Simulation summary

r²SCAN run on In4Ag2RhBa (R-3m) finished: formation energy = -0.33 eV atom⁻¹
TM run on ScVF6 (Fm-3m), neutral V-on-Sc antisite, 32-atom cell (remark: doubtful: the cells may be in different spin or electronic states, so their differences needn't come from the stated change) finished: average DOS within approximately ±0.4 eV of the Fermi level = 0.457 states/eV per atom
GGA-PBEsol run on Ni2GeO4 (I41/amd), Fe substituting for Ni, 1 in 8 finished: net spin magnetization integrated over the cell = 18 μ_B, max. atomic spin moment ms = 3.687 μ_B
GGA-PBEsol run on (110)-oriented RhMnZr2 surface (P4/mmm), 11.3 Å thick film finished: net magnetic moment μ = 0.22 μB/atom
HSE run on Mo2CuZnO8 (P-1) finished: net magnetic moment μ = 0.08 μB/atom
r2SCAN+SOC run on Be2Zn3SSe4 (Cm), (010) surface, 7.6 Å film (remark: doubtful: it includes the strain energy of another functional's geometry) finished: surface formation energy = 0.42 J/m²
PET-OMat-S (machine-learned potential) run on beta-SrCN2 (R-3m), Ge substituting for N, 1 in 16 finished: substitution energy = 4.59 eV
r²SCAN run on Cu4Sc2Y2O4Te3Se (I4mm) finished: effective mass of electrons = 1.18 m_e
GGA-PBEsol run on Ti2ZrHfN4 (P4mm) finished: frequency of the lowest Γ-point optical mode (negative values denote imaginary frequencies) = 132.8 cm-1
GGA-PBEsol run on (010)-oriented double perovskite CrCa2SbO6 surface, 8.3 Å thick film finished: WF = 4.44 eV
optB88-vdW run on (11-20)-oriented Ga2Zn2SrBa2 surface (R-3m), 11.2 Å thick film finished: average DOS within approximately ±0.2 eV of the Fermi level = 0.842 states/eV per atom
r²SCAN run on FeIr3 (Pm-3m), Au substituting for Fe, 1 in 8 (remark: doubtful) finished: substitution energy = 2.05 eV
TM run on HfBa2Te4 (P21/m), vanadium-for-Hf substitution, 1-in-4 replacement finished: net spin magnetization integrated over the cell = 1 μ_B, max. atomic spin moment ms = 1.061 μ_B
GAM run on Ga2TeS, Cd substituting for Ga (next to 1 Ga, 1 S and 2 Te) in a sheet, 1 in 16 finished: WF = 5.27 eV
vdW-DF-C09 run on (10-10)-oriented Ag2IrY3 surface (P-3m1), 4.3 Å thick film finished: WF = 2.64 eV
GGA-PBEsol run on Ag4PdSr (F-43m), neutral missing Sr atom, 24-atom simulation cell finished: average DOS within approximately ±0.4 eV of the Fermi level = 0.290 states/eV per atom
HISS+SOC run on Ga3Al2PSb4 (R3m), (11-20) surface, 4.2 Å film (remark: doubtful: this k-mesh is coarse for a metal) finished: conduction band minimum below the vacuum level = 3.63 eV
r2SCAN+SOC run on Zn3Ag2Rh (P4/mmm) finished: average DOS within approximately ±0.4 eV of the Fermi level = 0.247 states/eV per atom
HSE run on (001)-oriented CdTe surface (P42/mnm), 11.5 Å thick film finished: ionization potential (IP) = 5.72 eV [experiment: CdTe (phase not stated): ionisation energy = 5.78 eV (p-type, quoted as hole affinity)]
r²SCAN run on (001)-oriented GaTi surface (I41/amd), 19.2 Å thick film finished: surface formation energy = 1.48 J/m²
HSE run on Sc3SiN, (100)-oriented film, slab thickness of about 9 Å, surface indexed in the ordered cell finished: theoretical Eg = 0.00 eV
GGA-PBEsol run on TiInAgS3, (010)-oriented film, ca. 8 Å thick, in the ordered crystal's own setting, outermost In sites occupied by Hg finished: nearest-neighbor distance averaged over all atoms = 2.456 Å, thickness between the outermost atoms = 5.845 Å, substituent–host NN distance in the slab = 2.757 Å
SCAN run on NiZnMg2O4 (Cmmm) (remark: not the ground state) finished: max. atomic spin moment ms = 1.647 μ_B
PET-OMat-S (machine-learned potential) run on BiTi2Hf2Sb (I4mm), Ga-for-Sb substitution, 1-in-5 replacement finished: substitution energy = -0.02 eV